Formula & Space group & System & Method & Remark & Result \\
\hline
tetragonal Al1 Be8 Mn16 Si23 & P4mm & - & r2SCAN meta-GGA & - & shear modulus G 182 GPa; Young's modulus E 426 GPa \\
triclinic Cu3 Ni1 O5 & P$\bar{1}$ & - & r2SCAN+U & - & D$_{calc}$ 5.73 g/cm^3; decomposition energy (negative if stable) 33 meV per atom \\
orthorhombic As1 Na1 Zn1 & Pnma & - & r2SCAN meta-GGA & - & bulk modulus B 54 GPa \\
triclinic Cr1 F7 Sn1 & P$\bar{1}$ & - & r2SCAN+U+rVV10 & - & theoretical smallest direct gap 2.95 eV \\
Ba2Co3O6(O2) & I-42m & (110) surface & r2SCAN meta-GGA & may be polar & surface formation energy 0.52 J/m2 \\
La7B & Amm2 & - & the learned potential PET-MAD, at its own relaxed structure and not DFT's & - & equilibrium volume predicted by a machine-learned interatomic potential 32.66 Å^3/atom; E$_f$ (MLIP energies, MLIP-relaxed geometries) -0.085 eV atom⁻¹; formation energy with respect to competing phases, with relaxations and energies from the same ML interatomic potential 14 meV per atom \\
orthorhombic B2 Co5 Ga1 & Immm & - & r2SCAN meta-GGA & - & shear modulus G 99 GPa; Young's modulus E 256 GPa \\
monoclinic Ba1 Mn1 S5 Sc2 & P2$_1$/m & - & r2SCAN+U+rVV10 & - & ΔE$_f$ -2.05 eV atom⁻¹ \\